rev-vdW-DF2 run on one titanium atom incorporated on the nickel sublattice of NiSi2 at 3.8 Å below the silicon-terminated (111) face (remark: this method missed its lab check on pure metals; a whole plane shifted sideways, so it may depend on the slab's size) finished: E_f(Ti_Ni) vs. solid Ti and FM bulk Ni = 1.79 eV
r²SCAN run on amorphous In-Ga oxide (In:Ga = 1:2), O atom (bonded to 3 Ga; 1.79 Å from the defect) at an O vacancy holding two H (charge +2; as one H on metal and a hydroxyl; the missing O was bonded to 1 In and 2 Ga; nearest metals Ga at 1.8 Å, In at 2.1 Å, Ga at 2.2 Å, In at 3.3 Å and Ga at 3.6 Å) (remark: such values missed their lab check; a learned potential made the glass; the structure isn't a minimum in HSE06) finished: ¹⁷O NMR quadrupolar coupling parameter C_Q = -4.29 MHz, asymmetry η_Q of the quadrupole coupling tensor = 0.73
PBEsol run on face-centered cubic Rh, N interstitial defect, in the lowest form on its migration path (remark: this method missed its lab check) finished: V_rel = 8.2 Å3
transition-state theory on r2SCAN-D4//PBE0-D3(BJ) run on gas-phase reaction Si(iPr)(NMe2)3 → SiH(NMe2)3 + propene (remark: not checked against measurements) finished: log10 of the high-pressure-limit rate constant in s⁻¹ at 200 °C = -24.5, log10 of the high-pressure-limit rate constant in s⁻¹ at 300 °C = -18.0, log10 of the high-pressure-limit rate constant in s⁻¹ at 400 °C = -13.4
harmonic transition-state theory on r2SCAN+rVV10//rev-vdW-DF2 run on Hf(NH2)Cl2* → Hf(NH2)Cl* + Cl* on Hf/N-terminated HfN(100) (remark: the same calculation in rev-vdW-DF2 missed its lab check on barriers) finished: log10(k_f/s⁻¹) at 200 °C = 8.7, log10(k_f/s⁻¹) at 300 °C = 9.4, log10(k_f/s⁻¹) at 400 °C = 9.8
HSE06 run on Cu2O (Pn-3m), Pd on Cu's site finished: max. stable charge state q = 1 e, lowest stable defect charge state = -1 e
r2SCAN-D4/SMD//B3LYP-D4 run on bond-cleaving attack of HF, accompanied by H3PO4, on the Si–N bond of the Si3N4 cluster model SiF3-N(SiH3)2 in water, 3 further explicit waters, etchant at 1 mol/L, its parts already together, associative path (remark: this method missed its lab check) finished: Gibbs free energy of the reactant complex relative to the separated reactants at 25 °C = 30.4 kJ/mol, ΔG‡(TS1) vs. separated reactants (Si–F formation + H transfer, 25 °C) = 29.2 kJ/mol, free-energy difference at 25 °C (first intermediate, an adduct, minus separated reactants) = 1.6 kJ/mol, relative Gibbs energy of TS2 (2 H transfers, 25 °C, separated reactants = 0) = 19.1 kJ/mol, G(INT2, adduct) − G(separated reactants) at 25 °C = 4.2 kJ/mol, relative Gibbs energy of the third transition state (Si-O bond formation, 25 °C, separated reactants = 0) = 13.0 kJ/mol
RPBE//rev-vdW-DF2 run on N2H4(a) → NH2NH(a) + H(a) on the Ru(0001) surface with a preadsorbed oxygen density of 11.8 atoms/nm², 1.02 nm² cell (remark: any barrier to entering the layer is left out) finished: E_a,app (from the gas-phase reactant) = 1.00 eV
LDA on r2SCAN+rVV10 geometries run on unsupported (101) slab of rutile TiO2 (space group P42/mnm) containing 6 cation layers, 2×1 cell, with 2 × (O replaced by NH) on each face per 50 Å² cell (remark: not checked against measurements; these methods wrongly put other TiO2 phases below rutile) finished: energy relative to the bulk rutile (P42/mnm) phase and free NH3 and H2O at 0 K = 409.0 meV per cation
r2SCAN+rVV10 run on wurtzite AlN alloyed with B at 4.17% of the cation sites, (0001) film at -2% biaxial strain, one quasi-random Al46B2N48 cell finished: crystal density = 3.393 g/cm³, effective polar optical phonon frequency in the plane normal to c = 711 cm^-1, effective polar phonon frequency parallel to c = 650 cm^-1
B2GP-PLYP-D3(BJ)//ωB97X-D3(BJ) run on gas-phase dissociative electron attachment e⁻ + Ni(EtCp)(OH) → Ni(EtCp)⁻ + OH (remark: not checked against measurements; a ground state's spin is unsure) finished: reaction threshold energy from thermochemistry at 0 K = 2.88 eV
r²SCAN run on low-density a-InGaZnO4 (ρ = 5.53 g/cm³), Zn atom (bonded to 3 O; to 4 O without the defect; 1.69 Å from the defect) at an O vacancy holding one H (charge -1; as H on metal; the missing O was bonded to 2 In and 1 Zn; nearest metals Zn at 1.7 Å, In at 1.7 Å, In at 2.3 Å, Zn at 3.2 Å and In at 3.3 Å) (remark: not checked against measurements; a learned potential made the glass; metals trap two of the electrons, and in HSE06 such forms are almost never as stable as charge +1; without the cell's charged background, about 0.2 eV higher per unit of positive charge; with the core hole its sign may differ) finished: Zn 1s XPS binding energy shift (initial-state approximation) referenced to the mean of all Zn sites in the defect-free film = 0.67 eV, initial-state Zn 1s core-level binding energy shift relative to the same atom in the defect-free structure = 0.63 eV
harmonic transition-state theory on RPBE//rev-vdW-DF2 run on dissociation of adsorbed Al(C2H5)2I into adsorbed Al(C2H5)2 and an adsorbed I atom on Al-terminated γ-TiAl(110) (remark: no saddle was found on the path; a reactant or product has no intact minimum; further bonds break past the saddle) finished: log10 of the probability of reaction per surface impingement from the gas at 300 °C = -2.7
r²SCAN run on YAG (Y3Al5O12) (Ia-3d), Er atom occupying an Y lattice site (remark: this charge state isn't settled) finished: shortest Er–O separation, defect charge +1 = 2.28 Å, Er off-site displacement, q = +1 = 0.14 Å
r2SCAN on r2SCAN+rVV10 geometries run on Si(111) slab with every first-layer Si singly terminated by H, Cl atom (in ClMoO2; bonded to Mo) of the adsorbed product of the step Si-H* + MoO2Cl2 → Si-MoO2Cl* + HCl, coverage 0.87 per nm² (remark: the product may have lower forms) finished: atoms-in-molecules (AIM) charge on Cl in the ground state = -0.51 e
PBEsol run on α-cristobalite SiO2(101) with 4.9 single silanols per nm², band of the Mo-O stretch of O bonded to Mo and Si (mixed with the Si-O stretch of O bonded to Mo and Si; one mode per cell) at the reacting site after the step O-MoCl4* + H2O + H2O → O-MoCl3(OH)* + HCl + H2O (earlier: MoCl5 binds at O-H and loses Cl as HCl), 1.6 nm² cell (remark: such values missed their lab check in r2SCAN+rVV10; the product may have lower forms) finished: harmonic vibrational frequency = 971 cm^-1
transition-state theory on rev-vdW-DF2//r2SCAN+rVV10 run on W(110) (clean surface), (cyclopentadienyl)tris(dimethylamido)zirconium adsorbed on a full inhibitor layer of aniline (bound by aniline → C6H6N* + ½ H2; 2.0 per nm²), 1.48 nm² cell (remark: not checked against measurements; its electronic state is in doubt; with estimated vibrations) finished: Arrhenius activation energy for molecular desorption (250 °C) = 0.85 eV, lg(k_des/s⁻¹), molecular desorption, T = 150 °C = 8.9, lg(k_des/s⁻¹), molecular desorption, T = 250 °C = 10.9, lg(k_des/s⁻¹), molecular desorption, T = 350 °C = 12.2
r²SCAN run on random wurtzite Zn0.667Mg0.333O alloy finished: a-axis lattice constant = 3.246 Å, lattice constant c = 5.176 Å, mean first-neighbor Mg-O distance = 1.966 Å, mean first-neighbor O-Zn distance = 1.976 Å
LAK on r2SCAN geometries run on a-In–Ga–Zn–O with cation ratio In:Ga:Zn = 1:3:6, Zn atom (bonded to 3 O at 1.86 to 1.90 Å), defect-free, quenched sample 4 (remark: such values missed their lab check; a learned potential made the glass) finished: nuclear quadrupole coupling constant C_Q of ⁶⁷Zn = 58.5 MHz
r2SCAN+rVV10 run on clean (110) surface of Mo, reaction OMe* → O* + CH3* (ligand's decomposition on a metal; following MeOH → OMe* + H), 1.12 nm² cell (remark: a structure isn't fully relaxed) finished: Bader atomic charge Q(C) of the reacting atom in the transition-state structure = -0.01 e, Bader atomic charge Q(O) of the reacting atom in the transition-state structure = -1.06 e
PBEsol run on wurtzite AlN with Mg on 6.25% of the cation sites and compensating vacancies on 2.08% of the N sites, stress-free, one quasi-random Al45Mg3N47 cell, single domain (remark: not checked against measurements) finished: piezoelectric stress constant e33 = 1.70 C m⁻², piezoelectric stress constant e31 = -0.60 C m⁻², piezoelectric stress constant e15 = -0.36 C m⁻², effective thin-film piezoelectric coefficient e31,f = -1.18 C m⁻²
HSE06 run on MgO (Fm-3m), F on O's site next to a vacancy of Mg, in its lowest form at each charge (remark: the supercell may bias an open shell's anisotropy; not checked against measurements) finished: change in defect formation energy at -1.5% volumetric strain under hydrostatic deformation, charge state +1, Fermi level at the VBM = 37 meV, change in defect formation energy at +1.5% volumetric strain under hydrostatic deformation, charge state +1, Fermi level at the VBM = -45 meV, strain-induced change in formation energy of the defect in charge state +1 with the Fermi level at the valence band maximum, most favourable orientation, (001) biaxial strain of -2% = 70 meV, strain-induced change in formation energy of the defect in charge state +1 with the Fermi level at the valence band maximum, most favourable orientation, (001) biaxial strain of +2% = -112 meV, change in defect formation energy at -1% strain under uniaxial stress along [110] for charge state +1, most favorable orientation, Fermi level at the VBM = 35 meV, change in defect formation energy at +1% strain under uniaxial stress along [110] for charge state +1, most favorable orientation, Fermi level at the VBM = 6 meV
PBEsol ΔSCF on r2SCAN+rVV10 geometries run on bare monoclinic HfO2(001), surface O atom (bonded to H and 2 Hf; donating an H bond to O; level with the adsorbate-free surface's top heavy atom) beside reacted acetylacetone (enol) (split into C5H7O2 (on Hf) and H (on O)), coverage 0.95 per nm² (remark: its lab check passed, but had no case like this; the surface is metastable, as it has a lower form; other products may be lower) finished: O 1s binding energy (referenced to the vacuum level of the adsorbate-free surface, calibrated to one measured line) = 537.39 eV, O 1s relative binding energy (substrate line set to zero) = 1.21 eV
HSE06 run on 4H-SiC (P6_3mc), pair made of an O atom occupying a C lattice site and a H interstitial defect, 4H polytype, charge 0, spin 1/2, on the quasi-cubic site of C, about C1 symmetry, nucleus: Si with 4 C at 1.88 to 1.89 Å, 2.96 Å from the atom with the most spin (remark: this charge is never the stable one; rough, as it's sensitive to the k-mesh; the isotropic part lacks core polarization) finished: isotropic hyperfine interaction with the ²⁹Si nucleus = -19.8 MHz, silicon-29 dipolar hyperfine coupling constant (A∥ − A_iso)/2 = -2.07 MHz
rev-vdW-DF2 run on elementary step CHCHCHCHCHO* + O* → CHCHCHCCHO* + OH* on Ir(111) (remark: this method missed its lab check) finished: reaction barrier referenced to the separately adsorbed reactants = 1.22 eV
r2SCAN on HSE06 geometries run on beta-Si3N4 (P63/m), Zr on Si's site, charge -1, spin 1/2, about Cs symmetry, nucleus: Si with 4 N at 1.72 to 1.76 Å, 3.58 Å from the atom with the most spin, mean of 2 alike finished: integrated spin magnetization in the atom's Voronoi volume = 0.004 electrons
B3LYP-D4/C-PCM with no outer waters run on [SbOF(OH)4]²⁻ dianion in the aqueous phase, octahedral, singlet finished: highest harmonic frequency = 3792 cm^-1
r²SCAN run on NiSi (Pnma), freestanding 0.67 nm (010) film, 4 atomic layers, with 3.5 N atoms/nm² adsorbed in an ordered layer on the top face finished: optimized spacing between layers 1 and 2, counted from the top surface = 1.628 Å, optimized spacing between layers 2 and 3, counted from the top surface = 1.672 Å, optimized spacing between layers 3 and 4, counted from the top surface = 1.577 Å
PBE0-D3(BJ)//ωB97X-D3(BJ) run on dissociative electron ionisation of an isolated (CH2SiH3)2 molecule into SiH3CH2CH2SiH2⁺, atomic hydrogen and 2 outgoing electrons, parent molecule: 1,4-disilabutane (remark: not checked against measurements) finished: reaction threshold energy from thermochemistry at 0 K = 9.97 eV
LAK on r2SCAN geometries run on a-In–Ga–Zn–O with cation ratio In:Ga:Zn = 2:1:1, O atom (bonded to 1 In, 2 Ga and 1 Zn; 2.79 Å from the defect) at an O vacancy holding one H (charge +1; as H on metal; the missing O was bonded to 2 In and 1 Ga; nearest metals In at 2.1 Å, In at 2.4 Å, Zn at 2.6 Å, Ga at 2.7 Å and Zn at 3.1 Å) (remark: such values missed their lab check; a learned potential made the glass) finished: ¹⁷O NMR quadrupolar coupling parameter C_Q = 2.87 MHz
PBE0-D3(BJ)//ωB97X-D3(BJ) run on gaseous HfOF, name: fluorooxohafnium (remark: not checked against measurements) finished: ionisation energy (vertical) = 7.99 eV, AIE = 7.85 eV, electron affinity (vertical) = 1.72 eV, AEA = 1.72 eV, vertical electron detachment energy of the anion = 1.82 eV
PBEsol + transition-state theory with r2SCAN vibrations run on Zr3Al (Pm-3m), 0.2 at.% excess Al (remark: the same calculation in r2SCAN missed its lab check on diffusion in compounds; leaves out a mechanism that could be faster; a lower path may exist) finished: activation energy for net-transport (not tracer) diffusion of Zr at 300 °C = 2.96 eV, log₁₀ of the Zr diffusivity for net mass transport (not the tracer diffusivity) in cm²/s at 100 °C = -41.4, log₁₀ of the Zr diffusivity for net mass transport (not the tracer diffusivity) in cm²/s at 300 °C = -27.5, log₁₀ of the Zr diffusivity for net mass transport (not the tracer diffusivity) in cm²/s at 400 °C = -23.6